First-principles data

Ni8Zn2As (space group Immm, no. 71)
functional: DFT (r2SCAN)
mean Bader charge (Ni): -0.04 e
mean Bader charge (Zn): 0.25 e
mean Bader charge (As): -0.15 e